Simulation summary

Q: What does harmonic transition-state theory on optB88-vdW//rev-vdW-DF2 give for the reaction AlCl2* → AlCl* + Cl* on Mo(110) (remark: the same calculation in rev-vdW-DF2 missed its lab check on barriers)?
A: The log10 of the forward rate constant in s⁻¹ (200 °C) is 12.3, the log10 of the forward rate constant in s⁻¹ (300 °C) is 12.3, the log10 of the forward rate constant in s⁻¹ (400 °C) is 12.3 and the log10 of the backward rate constant in s⁻¹ (300 °C, per site at unit coverages) is 6.6.

Task: estimate the harmonic transition-state theory on rev-vdW-DF2 result for breakdown of CH$_{2}$CH already adsorbed on ruthenium (0001) into CH$_{2}$* and CH* (remark: this method missed its lab check on barriers).
Answer: log10 of the forward rate constant in s⁻¹ (200 °C) 3.7, log10 of the forward rate constant in s⁻¹ (300 °C) 5.4, log10 of the forward rate constant in s⁻¹ (400 °C) 6.7 and log10 of the backward rate constant in s⁻¹ (300 °C, per site at unit coverages) 1.2